First-principles data

We ran MACE-MPA-0 (machine-learned potential) on FePtCo2Pd8 (space group Pm) and found that its volume is 14.6 Å³ per atom.

We ran PBEsol on Zr4MnFeZn2 (space group No. 123) ((1,1) superlattice) and found that its volume is 16.6 Å³ per atom.

We ran r2SCAN on RbZnAs (space group P63/mmc) and found that its volume is 28.2 Å³ per atom.

We ran PET-OMAD-S (machine-learned potential) on ZrCuSiP (space group P4/nmm) and found that its volume is 14.8 Å³ per atom.

When HfSnPb (space group No. 38) ((1,1) superlattice) is calculated with PET-MAD-S 1.6 (machine-learned potential), the volume is 23.9 Å³ per atom.

We ran PBEsol on Y2NiRh (space group Pmma) (1 + 1 superlattice) and found that its volume is 21.0 Å³ per atom.

We ran PBEsol on Nb2CoIrNi8 (space group Pmn21) (2 + 2 superlattice) and found that its volume is 11.7 Å³ per atom.

We ran PBEsol on Sr2Pt6BC (space group No. 99) ((1,1) superlattice) and found that its volume is 16.0 Å³ per atom.